Simulation summary

compound  symmetry  measured  method  remark  ωTO(Γ) [cm⁻¹]
tellurantimony (Sb2Te3)  -  -  RPBE  it relaxed far from the starting structure; the highest polar mode's  154
SbSeI  #62  -  B3LYP  it relaxed far from the starting structure; the highest polar mode's  228
t-Na3PS4  -  -  revPBE  the highest polar mode's  534
MgO  #225  zone-centre TO phonon = 393 cm⁻¹ (single crystal, 300 K)  DFT (PBEsol)  -  387
CuAs2O4  #135  -  r2SCAN+D4  the highest polar mode's  752
strontiofluorite (SrF2)  -  zone-centre TO phonon = 213 cm⁻¹ (300 K)  r2SCANh  -  223
wolframite-type MnWO4  -  -  DFT (PBEsol)  the highest polar mode's  779
rocksalt InTe  -  -  AM05  -  86.9
rocksalt CoO  -  zone-centre TO phonon = 349 cm⁻¹ (infrared)  vdW-DF3-opt2  the mean of the levels into which its lower symmetry splits it  362
rock-salt MgS  Fm-3m  zone-centre TO phonon = 251 cm⁻¹ (NaCl type)  rev-vdW-DF2  -  234
rocksalt YbS  -  zone-centre TO phonon = 199 cm⁻¹ (IR)  B3LYP  -  170
rocksalt CaSe  -  zone-centre TO phonon = 168 cm⁻¹  optB88-vdW  -  180
HoPO4  #141  -  DFT (PBE)  the highest polar mode's  1013
1T-PtS2  P-3m1  -  B3LYP  it relaxed far from the starting structure; the highest polar mode's  332
ZnTe  #216  zone-centre TO phonon = 177 cm⁻¹ (zincblende, bulk sample)  B3LYP  -  161
rocksalt CaO  -  zone-centre TO phonon = 295 cm⁻¹  r2SCAN+rVV10  -  292
sphalerite ZnSe  -  zone-centre TO phonon = 211 cm⁻¹ (zincblende, 80 K, infrared reflection or Raman)  OFR2  -  209
ErPO4  #141  -  PBE0  the highest polar mode's  1079
ilmenite-type MnTiO3  -  -  PBE+D3  D3 may have made this false; the highest polar mode's  632
CsCl-type CsI  Pm-3m  zone-centre TO phonon = 61.5 cm⁻¹ (CsCl type)  DFT (r2SCAN)  -  57.0
tetragonal SrWO4  -  -  r2SCAN+D4  the highest polar mode's  809
cubic SrTiO3  -  -  rVV10  the highest polar mode's  521
rocksalt EuTe  -  zone-centre TO phonon = 111.7 cm⁻¹ (2 K, IR measurements)  optB88-vdW  -  115
α-CsCl  Pm-3m  zone-centre TO phonon = 99 cm⁻¹ (infrared reflectivity oscillator fit)  PET-OMat, harmonic, on a structure that the potential relaxed and DFT didn't  -  74.2
Ruddlesden-Popper Sr2TiO4  I4/mmm  -  hybrid DFT (HSE06)  the highest polar mode's  545
K4Nb6O17  Pna21  -  DFT (PBE)  the highest polar mode's  886
monteponite (CdO)  -  zone-centre TO phonon = 270 cm⁻¹ (cubic)  DFT (r2SCAN)  -  264
RbCoF3  #221  -  optB86b-vdW  the highest polar mode's  369
galena (PbS)  -  zone-centre TO phonon = 67 cm⁻¹ (NaCl type, 77 K)  SCAN  -  31.7
zincblende InP  #216  zone-centre TO phonon = 303.7 cm⁻¹ (bulk reference value)  SCAN  -  299
cubic EuF2  -  zone-centre TO phonon = 203 cm⁻¹ (fluorite, 80 K)  r2SCAN+rVV10  -  195
cubic AlP  -  zone-centre TO phonon = 13.2 THz  vdW-DF3-opt2  -  432